Calculated properties

| crystal | case | method | remark | activation energy from the adsorbed state [eV] | E$_{TS}$ − E(separated reactants) [eV] | reverse barrier height with respect to the products in their adsorbed state [eV] | overall kinetic barrier for reaction and desorption (largest cumulative climb between any state and a later one) [eV] |
|---|---|---|---|---|---|---|---|
| α-cristobalite SiO2(101) with 4.9 single silanols per nm² | reaction O-SiH2(NEt2)* + NH3 → O-SiH2(NH2)* + HNEt2 (co-reactant's ligand exchange; following O-H* + SiH2(NEt2)2 → O-SiH2(NEt2)* + HNEt2; the grafted Si is bonded to one O of the surface), 1.63 nm² cell | HSE06-D3(BJ)//r²SCAN+rVV10 | r2SCAN+rVV10 missed its lab check on barriers; a higher saddle may lie on the way; the saddle covers only part of the step | 0.64 | 0.09 | 0.51 | 0.64 |